| Compound | Case | Method | Remark | Quadrupole coupling C_Q of ¹⁷O [MHz] | Field-gradient asymmetry η |
|---|---|---|---|---|---|
| a-InGaZnO4 cooled at a rate of 3 × 10¹² K/s | O atom (bonded to 3 In and 1 Ga at 1.87 to 2.40 Å), defect-free, melt-quenched sample 1 | DFT-r2SCAN | such values missed their lab check; a learned potential made the glass; the sign means little, as η is near 1 | 2.09 | 0.91 |